First-principles data

triclinic C20H10La2O18 (space group P-1) / r2SCAN+rVV10 / elastic tensor component C45: -10.5 GPa / elastic tensor component C46: 19.4 GPa / elastic tensor component C56: -10.0 GPa
tetragonal Cs2PaSI5 (space group I4mm) / r2SCAN+rVV10 / centroid of the occupied S 3p PDOS (E_VBM = 0): -0.85 eV / occupation n_5p per I atom: 5.3 / centroid of the occupied I 5p PDOS (E_VBM = 0): -1.52 eV
triclinic BaMgZn2F8 (space group P-1) / DFT-r2SCAN / electron density-of-states effective mass: 0.56 m_0 / Nc at room temperature: 1e+19 per cm³ / spacing of the two lowest CBs: 1.88 eV / effective mass of holes: 3.9 m_0 / hole DOS mass mdh: 6.1 m_0 / valence-band effective DOS at room temperature: 3.8e+20 per cm³
triclinic Ti6IrN (space group P-1) / DFT-r2SCAN / mean atomic volume: 14.8 Å³ per atom
FrPuO4 (space group P4/mmm) / r2SCAN+U / mean atomic volume: 19.0 Å³ per atom
V2RhPt (space group P4/mmm) / DFT-r2SCAN / heat of formation: -0.54 eV/atom
monoclinic Cs3PrPm2S6 (space group C2/m) / r2SCAN+rVV10 shifted to the HSE06 gap / n(589 nm, E ⊥ ab): 2.22 / na(589 nm): 2.32 / refractive index at 589 nm for light polarized along b: 2.32
monoclinic Rb3Ho2BiS6 (space group C2/m) / r2SCAN+rVV10 / me* (14° from c*): 0.59 m_0 / electron effective mass along b: 0.67 m_0 / electron effective mass at 14° from the a axis: 0.77 m_0
orthorhombic TaNb3W4 (space group Pmmm) / DFT-r2SCAN / maximum ρλ over the transport axes: 8.33 ×10⁻¹⁶ Ω m²
triclinic NH4V3O7 (space group P-1) / r2SCAN+U+rVV10 / Pugh's ratio B/G: 1.91 / longitudinal speed of sound: 6.44 km/s / transverse elastic wave velocity vt: 3.58 km/s / average sound velocity: 3.98 km/s / Debye temperature TD: 557 K / minimum lattice contribution to the thermal conductivity: 1.7 W/m·K
monoclinic Ba2Sn2Sb2As (space group C2/m) / r2SCAN+rVV10 / avg. Bader charge (Ba): 1.31 e / avg. Bader charge (Sn): 0.28 e / avg. Bader charge (Sb): -0.97 e / avg. Bader charge (As): -1.27 e
tetragonal Mg3Pt12Zn (space group P4/mmm) / DFT-r2SCAN / D(EF): 0.92 per eV per atom